Computed values

Ga<sub>2</sub>Ge<sub>4</sub>O<sub>11</sub> (P-1) by r²SCAN+D3(BJ) (remark: doubtful) → hole effective mass (harmonic mean over directions) 4.166 mₑ
smithsonite (zinc carbonate), (0001) in-plane biaxial strain of +1.5% by WC → hole effective mass (harmonic mean over directions) 1.686 mₑ, total energy per atom referenced to zero strain 3.728 meV per atom, average of the two in-plane principal stresses (tension taken as positive) 4.242 GPa
TiSSe (P3m1), lattice fixed to that of ZrSSe by PBE+D3(BJ) → lowest zone-center optical phonon frequency (negative if imaginary) 59.37 cm^-1
rock-salt TiN (Fm-3m), +4.5% shear strain between [001] and [110] by PET-MAD-S 1.6 (machine-learned potential) → total energy per atom referenced to zero strain 7.135 meV per atom, τ<sub>shear</sub> 5.378 GPa